At the r²SCAN level, Zr solute at a Σ27 [1-10](115) symmetric tilt GB in FCC Cu (substituting for Cu 0.3 Å from the boundary plane, one solute atom per 1.00 nm²) (remark: this method missed its lab check) shows a segregation energy relative to a substitutional site in bulk Cu (negative = favorable segregation) of -0.17 eV. At the r²SCAN level, Bi at the Cu(001)/TiN(001) coincidence interface (substituting on the most compressed Cu site, one solute atom per 0.83 nm², matched at 13:9 surface cells, rotated by 33.7°, TiN strained by 1.5% and 1.5%) (remark: not checked against measurements; an idealized interface, with no sites tried inside the TiN) shows a segregation energy relative to a substitutional site in bulk Cu (negative = favorable segregation) of -0.70 eV. At the RPBE level, Sb at the Cu(111)/Ta2N(0001) coincidence interface (trigonal Ta2N, Ta-terminated) (one solute atom per 0.72 nm², matched at 13:9 surface cells, rotated by 13.9°, Ta2N strained by -1.2% and -1.2%) (remark: not checked against measurements; an idealized interface, with no sites tried inside the Ta2N) shows a lowest segregation energy, referenced to a substitutional site in bulk Cu (negative values favour segregation) of -0.37 eV.